According to r²SCAN+rVV10, the Ge3Sb4Te3 (11-20) surface (R3m) has a surface energy per unit area of 0.60 J/m^2. According to r²SCAN, the Be2F7Ga (01-12) surface (R-3) has a surface energy per unit area of 0.44 J/m^2. At the r²SCAN+rVV10 level, the Cd2HgMgS4 (101) surface (I-42m) shows a surface energy per unit area of 0.72 J/m^2. According to r²SCAN+rVV10, the (001) surface of stannite Cu2HgSiTe4 (I-42m) (remark: may be polar) has a surface energy per unit area of 0.92 J/m^2. According to r²SCAN, the CaN3NbO3ScTa (0001) surface (R3) has a surface energy per unit area of 1.57 J/m^2. According to r²SCAN, the In2SeTe3Y2 (01-18) surface (R3m) has a surface energy per unit area of 0.33 J/m^2. At the r²SCAN+rVV10 level, the Cs2MgTe4Ti (110) surface (C2/c) shows a surface energy per unit area of 0.28 J/m^2. According to r²SCAN, the Mg4YZr3 (100) surface (Im-3m) has a surface energy per unit area of 1.24 J/m^2. At the r²SCAN level, the In3KMg3Na2Pb3Se12 (010) surface (I222) shows a surface energy per unit area of 0.23 J/m^2. According to r²SCAN+rVV10, the (001) surface of Y15Bi4Mg5AsSe15 (Pmm2) has a surface energy per unit area of 0.55 J/m^2. According to r²SCAN, the AlReSi (110) surface (P4/nmm) has a surface energy per unit area of 2.39 J/m^2. According to r²SCAN, the FeNi (112) surface (I4_1/amd) has a surface energy per unit area of 2.22 J/m^2. According to r²SCAN+rVV10, the CsCu4S3 (103) surface (P4/mmm) (remark: perhaps lowered by a distortion) has a surface energy per unit area of 0.46 J/m^2. At the r²SCAN+rVV10 level, the BaHf4O12Pd3 (411) surface (Im-3) (remark: may be polar) shows a surface energy per unit area of 1.74 J/m^2. At the r²SCAN+rVV10 level, the (110) surface of LiScPt (Cmcm) shows a surface energy per unit area of 1.26 J/m^2. According to r²SCAN, the H4LiPd3 (011) surface (Cccm) has a surface energy per unit area of 0.90 J/m^2.